DFT results

HISS gives rock-salt niobium monocarbide (shear strain of +1.12% between the [110] and [001] directions) an elastic strain energy of 1.018 meV atom⁻¹ and a shear component of the stress tensor of 2.550 GPa.
r²SCAN gives RuCo2CuNiAl5 (Amm2, orthorhombic) a crystallographic density Dx of 6.526 g/cm^3, an avg. NN distance rNN of 2.478 angstrom, a lattice parameter a of 2.913 angstrom, a b-axis lattice constant of 4.070 angstrom, a lattice parameter c of 20.43 angstrom and a mean distance d_avg of the 14 nearest atoms from the Cu site of 2.679 angstrom.
PET-OMAD-S (machine-learned potential) gives Pd4Cd3 (R-3, rhombohedral) (remark: without LO-TO splitting) an ω_max(Γ) of 186 cm-1.
MS-PBEl gives FePt5 (C2/m, monoclinic) a total magnetic moment per atom of 0.76 μB/atom.
PBEsol predicts that a 2D sheet of SnHgSe2 (remark: doubtful) has a conduction band minimum below the vacuum level of 4.45 eV.
PBEsol predicts that ScTaBi (I4/mmm, tetragonal) has a volume per atom of 21.6 Å3/atom.
PBEsol predicts that Sr2Mg2ZnAu3Ga4 (Cm) has a ΔEf of -0.54 eV/atom.
MACE-MPA-0 (machine-learned potential) predicts that BaMn2Si2 (I4/mmm, tetragonal) (remark: doubtful: it relaxed to a cell whose proportions differ from the given one's by over 8%) has a lowest optical phonon frequency at Γ (imaginary shown as negative) of 117.4 cm-1.
PBEsol predicts that Cu3NbSeTe3 (R3m, rhombohedral) has an electron band mass of 0.96 m0.
HSE06 predicts that ZrW2TaSi4 (C2/m, monoclinic) has a calculated band gap of 0.00 eV.
r²SCAN gives Sr2FeZnO6 (Fm-3m) (at 9 GPa) a total magnetic moment per atom of 0.40 μB/atom.
HSE06 gives Zr2Nb2B3 (C2/m, monoclinic) a ΔEf of -0.50 eV/atom.
MACE-MPA-0 (machine-learned potential) predicts that NiAgPd2Sn2 (P3m1) has a volume per atom of 17.0 Å3/atom.
r²SCAN gives HfZrTi2Ge8 (Pmm2, orthorhombic) a N(E) within ~0.4 eV of EF of 0.327 states/eV per atom.
r²SCAN predicts that Ba2SbAsO6 (Cm) has a ΔEf of -2.24 eV/atom.
PBEsol predicts that Sc4TiTe3 (Pm-3m, cubic) (remark: doubtful) has a largest on-site spin moment of 0.465 Bohr magnetons.
HSE03 predicts that Mo2Co5Rh (Amm2, orthorhombic) (+2% equibiaxial strain in (010)) has a calculated band gap of 0.00 eV.
HSE06 gives TaPd2In (P4/mmm, tetragonal) (remark: doubtful: the cell is unstable against strain in DFT) a B0 of 151 GPa.
SOGGA11 gives LiSrHfNbO6 (F-43m) a calculated minimum vertical band gap of 2.769 eV.
PBEsol predicts that Pb4TaNbO9 (P3c1, trigonal) has an electron band mass of 0.78 m0.
HSE06 predicts that Y2Sb (P4/nmm, tetragonal) has a lowest optical phonon frequency at Γ (imaginary shown as negative) of 80.53 cm-1.
r²SCAN gives AgCu5 (P2/m, monoclinic) a ΔEf of 0.08 eV/atom.
PBEsol gives Ru5Pt2Si2Ge2 (P3m1, trigonal) (20 GPa) a volume per atom of 13.4 Å3/atom.
PET-OMat-S (machine-learned potential) predicts that AgNi8In3 (R3m, rhombohedral) (+0.5% equibiaxial strain in (10-10)) has a volume per atom of 13.8 Å3/atom.
rev-vdW-DF2 gives FeSCl (C2/m, monoclinic) a mean distance d_avg of the 8 nearest atoms from the Fe site of 2.456 angstrom.
r²SCAN predicts that Ba2TaO4 (I4/mmm, tetragonal) ([001] axis strained uniaxially by +0.8%) has a lattice parameter a of 4.089 angstrom, a lattice parameter c of 13.49 angstrom, a crystallographic density Dx of 7.652 g/cm^3, an avg. NN distance rNN of 2.229 angstrom, a d_min(Ta–first shell) of 2.026 angstrom and a distance from tantalum to the furthest atom in its first coordination sphere of 2.045 angstrom.
LDA predicts that CsNa2BiSe4 (I-42m) has a calculated band gap of 0.59 eV.
r²SCAN gives CsAuC2 (P42/mmc) (remark: doubtful) a mean distance d_avg of the 2 nearest atoms from the Au site of 1.970 angstrom.
LDA gives Hg3Bi2S2Cl8 (C2/m, monoclinic) an electron band mass of 1.42 m0.
r²SCAN predicts that TaCoNi2Al4 (P4/mmm, tetragonal) has a N(E) within ~0.2 eV of EF of 0.371 states/eV per atom, a spin polarisation in the vicinity of the Fermi level of -12.28 % and a largest on-site spin moment of 1.321 Bohr magnetons.
PBEsol gives Rh4NiPtAl6 (C2/m, monoclinic) a Debye temperature from elastic constants of 452.1 K.
vdW-DF-cx predicts that LaYAl2O6 (Imm2, orthorhombic) (6 GPa) (remark: doubtful) has a reciprocal of the direction-averaged inverse hole effective mass of 1.040 m0.